Calculated properties

PBEsol on HSE06 geometries predicts that an oxygen monovacancy adjacent to substitutional chlorine on the oxygen site in corundum (aluminum oxide) (charge 0, spin 1/2, about C1 symmetry, nucleus: Al with 2 O at 1.85 to 1.93 Å and 1 Cl at 2.27 Å, with the most spin) (remark: the isotropic part lacks core polarization) has a ²⁷Al Fermi contact coupling A_iso of 18.4 MHz and an axial part b of the aluminum-27 hyperfine interaction (A∥ = A_iso + 2b) of 41.5 MHz.
r2SCAN on HSE06 geometries gives hydrogen in an interstitial position adjacent to a nitrogen monovacancy in wurtzite aluminum nitride [P63mc] (charge -1, spin 1/2, about C1 symmetry, nucleus: Al with 4 N at 1.87 to 1.89 Å, 3.08 Å from the atom with the most spin) (remark: the isotropic part lacks core polarization) a ²⁷Al Fermi contact coupling A_iso of 22.0 MHz and an axial part b of the aluminum-27 hyperfine interaction (A∥ = A_iso + 2b) of 1.84 MHz.